DFT results

With revPBE, we obtain for FeIr2Ni (space group P4/mmm) (remark: not the ground state) a net magnetization of 0.86 μB/atom.
With r²SCAN, we obtain for YTaO4 (space group P-4m2, #115) (remark: doubtful) a hole effective mass (harmonic mean over directions) of 1.393 m_e.
Calculations on AlN (space group Fm-3m, #225) with LDA yield an E − EWZ of 97.80 meV atom⁻¹.
With PET-OMat-S (machine-learned potential), we obtain for RuCo2NiSi8 (space group P2/m) (-1% biaxial strain in the (001) plane) an E(ε) − E(0) of 1.337 meV atom⁻¹ and a mean in-plane stress (negative in compression) of -1.381 GPa.